Q: What does DFT-r2SCAN give for an O atom (bonded to 2 Ga and 1 Zn at 1.84 to 1.98 Å) in amorphous InGaZnO4 of low density (5.53 g/cm³) (defect-free, quenched sample 4) (remark: such values missed their lab check; a learned potential made the glass)?
A: The ¹⁷O quadrupolar coupling constant C_Q is 4.92 MHz and the quadrupole asymmetry parameter η is 0.87.